DFT results

With r2SCAN molecular dynamics, we obtain for the recoil ejection of Mo from the surface of initially clean Mo(110) with 10.7 H atoms added per nm² (kick along the outward normal to the Mo atom, which has 10 Mo-Mo and 3 Mo-H bonds to the surface and lies 1.06 Å below the highest atom, 0.84 nm² cell at 0 K) (remark: this method missed its lab check on differences between elements' cohesive energies; it probably has to squeeze past another atom; from the kinematics of one elastic head-on hit from behind, so not a sputtering threshold) a kinematic minimum of the He ion energy for producing the threshold recoil of 54.8 eV, a kinematic minimum of the Ne ion energy for producing the threshold recoil of 14.7 eV, a kinematic minimum of the Ar ion energy for producing the threshold recoil of 10.1 eV, a kinematic minimum of the Kr ion energy for producing the threshold recoil of 8.46 eV, a kinematic minimum of the Xe ion energy for producing the threshold recoil of 8.63 eV and a min. e-beam energy for threshold recoil of 288 keV.